We ran PBEsol on a Zr-for-Nb substitution in Hf<sub>2</sub>NbSb [#123] (1 out of 8) and found that its mean density of states in a window of roughly ±0.4 eV centred on E<sub>F</sub> is 0.704 states/eV per atom.
When a neutral missing Pt atom (site 2 of 4) in Nb<sub>2</sub>CrPt<sub>9</sub> [#123] (24-atom host supercell) is calculated with r2SCAN, the mean density of states in a window of roughly ±0.4 eV centred on E<sub>F</sub> is 0.543 states/eV per atom, the spin polarisation in the vicinity of the Fermi level is 30.58 %, the net μ<sub>spin</sub> per cell is 8.312 μ_B and the largest atomic spin magnetic moment is 3.676 μ_B.
We ran r2SCAN on a neutral La vacancy in La2CuZnSi2 [P-6m2] (24-atom cell) and found that its mean density of states in a window of roughly ±0.4 eV centred on E<sub>F</sub> is 0.479 states/eV per atom.
When a Cu-for-Os substitution in ThOs<sub>2</sub> [#227] (1 out of 16) is calculated with HSE06, the mean density of states in a window of roughly ±0.4 eV centred on E<sub>F</sub> is 0.674 states/eV per atom.
We ran HSE06 on a neutral Pd vacancy (next to 8 Au and 4 Pd) in Pd3Au4Cu [C2/m] (32-atom cell) (remark: doubtful: the average over energy may be far from the value at the Fermi level itself, and can even change the other way) and found that its mean density of states in a window of roughly ±0.4 eV centred on E<sub>F</sub> is 0.258 states/eV per atom.
We ran r2SCAN+rVV10 on a Sn-for-Ga substitution (site 2 of 2) in Sr<sub>5</sub>Ga<sub>2</sub>Bi [#140] (with 12.5% tin) and found that its mean density of states in a window of roughly ±0.4 eV centred on E<sub>F</sub> is 0.750 states/eV per atom.
We ran PBEsol on damiaoite (PtIn<sub>2</sub>) and found that its mean density of states in a window of roughly ±0.4 eV centred on E<sub>F</sub> is 0.343 states/eV per atom.
When a neutral Nb-on-Si antisite (10-fold site) in Ti2NbSi6 [C222] (36-atom cell) is calculated with r2SCAN+SOC, the mean density of states in a window of roughly ±0.4 eV centred on E<sub>F</sub> is 0.355 states/eV per atom.
When NbAu<sub>2</sub> [#191] is calculated with v2-sregTM, the mean density of states in a window of roughly ±0.4 eV centred on E<sub>F</sub> is 0.375 states/eV per atom.
When a Cd-for-In substitution (3-fold site) in Ba<sub>2</sub>AgIn<sub>2</sub> [#12] (1 out of 12) is calculated with rev-vdW-DF2, the mean density of states in a window of roughly ±0.4 eV centred on E<sub>F</sub> is 0.603 states/eV per atom.
We ran HSE06 on Hf<sub>7</sub>C<sub>2</sub>N<sub>5</sub> [#139] and found that its mean density of states in a window of roughly ±0.4 eV centred on E<sub>F</sub> is 0.206 states/eV per atom.
When Zr substituting for Ti in Ti2Pd2InGa [P-6m2] (1 in 12) is calculated with r2SCAN, the mean density of states in a window of roughly ±0.4 eV centred on E<sub>F</sub> is 0.662 states/eV per atom.
When a neutral Y antisite on the Ag site in YAgAl [#187] (36-atom host supercell) is calculated with PBEsol, the mean density of states in a window of roughly ±0.4 eV centred on E<sub>F</sub> is 0.650 states/eV per atom.
When a Cd-for-Sn substitution in RuCuSn<sub>4</sub> [#69] (1 out of 16) is calculated with PBEsol, the mean density of states in a window of roughly ±0.4 eV centred on E<sub>F</sub> is 0.412 states/eV per atom.
When an As-for-S substitution (site 4 of 7) in Hf<sub>3</sub>ZrS<sub>7</sub>Te [#156] (1 out of 28) is calculated with HSE06+D3(BJ), the mean density of states in a window of roughly ±0.4 eV centred on E<sub>F</sub> is 0.122 states/eV per atom.
When Au<sub>4</sub>In<sub>5</sub>Sn<sub>3</sub> [#160] is calculated with r2SCAN, the mean density of states in a window of roughly ±0.4 eV centred on E<sub>F</sub> is 0.329 states/eV per atom.
When a neutral missing Fe atom (site 2 of 4) in MnFe<sub>15</sub> [#221] (32-atom host supercell) is calculated with PBEsol, the mean density of states in a window of roughly ±0.4 eV centred on E<sub>F</sub> is 1.070 states/eV per atom, the spin polarisation in the vicinity of the Fermi level is 30.56 %, the net μ<sub>spin</sub> per cell is 62.82 μ_B and the largest atomic spin magnetic moment is 2.234 μ_B.
We ran optPBE-vdW on a neutral missing Pd atom in FePd<sub>2</sub>Ni<sub>5</sub> [#139] (32-atom host supercell) and found that its mean density of states in a window of roughly ±0.4 eV centred on E<sub>F</sub> is 1.114 states/eV per atom, its spin polarisation in the vicinity of the Fermi level is -49.70 %, its net μ<sub>spin</sub> per cell is 25.88 μ_B and its largest atomic spin magnetic moment is 2.855 μ_B.
We ran BEEF-vdW on a neutral missing In atom (7-fold site) in Ni<sub>3</sub>In<sub>7</sub> [#229] (40-atom host supercell) and found that its mean density of states in a window of roughly ±0.4 eV centred on E<sub>F</sub> is 0.374 states/eV per atom.
We ran PBEsol on Ni substituting for Co (site 3 of 3) in Mn2Fe9Co5 [P4/mmm] (1 in 10) and found that its mean density of states in a window of roughly ±0.4 eV centred on E<sub>F</sub> is 0.971 states/eV per atom, its spin polarisation in the vicinity of the Fermi level is -1.21 %, its net μ<sub>spin</sub> per cell is 66.44 μ_B and its largest atomic spin magnetic moment is 2.545 μ_B.
When a neutral native B interstitial in Pt<sub>5</sub>B<sub>2</sub> [#2] (28-atom host supercell) is calculated with HSE06, the mean density of states in a window of roughly ±0.4 eV centred on E<sub>F</sub> is 0.261 states/eV per atom.
When TaTiSi [#127] is calculated with HSE03, the mean density of states in a window of roughly ±0.4 eV centred on E<sub>F</sub> is 0.497 states/eV per atom.
When a neutral missing Ti atom (site 2 of 3) in Ti<sub>3</sub>Ta<sub>2</sub>Al<sub>2</sub>C<sub>3</sub> [#160] (40-atom host supercell) is calculated with r2SCAN, the mean density of states in a window of roughly ±0.4 eV centred on E<sub>F</sub> is 0.335 states/eV per atom.
When Ti6BSb2 [P-62m] is calculated with r2SCAN+D3(BJ)-ATM+SOC, the mean density of states in a window of roughly ±0.4 eV centred on E<sub>F</sub> is 0.568 states/eV per atom.
We ran rMS-RPBEl on Te substituting for Se in Sc4Sb3Se [Pmm2] (1 in 4) and found that its mean density of states in a window of roughly ±0.4 eV centred on E<sub>F</sub> is 0.376 states/eV per atom.
When a neutral Sr vacancy in Sr2Pd4Ga3Al [P-4m2] (40-atom cell) is calculated with r2SCAN, the mean density of states in a window of roughly ±0.4 eV centred on E<sub>F</sub> is 0.478 states/eV per atom.
We ran N12 on Sc<sub>2</sub>Co<sub>2</sub>Si [#12] and found that its mean density of states in a window of roughly ±0.4 eV centred on E<sub>F</sub> is 0.971 states/eV per atom.
When Fe<sub>2</sub>Pd<sub>5</sub>Pt [#139] is calculated with PBEsol, the mean density of states in a window of roughly ±0.4 eV centred on E<sub>F</sub> is 1.062 states/eV per atom, the spin polarisation in the vicinity of the Fermi level is -48.00 %, the largest atomic spin magnetic moment is 3.232 μ_B, the magnetocrystalline anisotropy per atom (positive favours an easy axis over an easy plane) is 0.101 meV/atom, the MAE per unit volume (positive for easy-axis anisotropy) is 1.158 MJ/m³ and the M<sub>orb</sub> for the most magnetic atomic species is 0.081 μ_B.
We ran HSE06 on a neutral Ta vacancy (site 1 of 3) in Ta3NbC [P-1] (30-atom cell) and found that its mean density of states in a window of roughly ±0.4 eV centred on E<sub>F</sub> is 0.528 states/eV per atom.
When a neutral missing Cu atom (12-fold site) in MgCu<sub>5</sub> [#191] (36-atom host supercell) is calculated with HSE06, the mean density of states in a window of roughly ±0.4 eV centred on E<sub>F</sub> is 0.270 states/eV per atom.
We ran PBEsol on CoPt2 [I41/amd] and found that its mean density of states in a window of roughly ±0.4 eV centred on E<sub>F</sub> is 1.145 states/eV per atom, its spin polarisation in the vicinity of the Fermi level is -43.20 % and its largest atomic spin magnetic moment is 1.936 μ_B.
We ran r2SCAN on a neutral Sc vacancy (15-fold site) in Sc5Sn3 [P63/mcm] (32-atom cell) and found that its mean density of states in a window of roughly ±0.4 eV centred on E<sub>F</sub> is 0.743 states/eV per atom.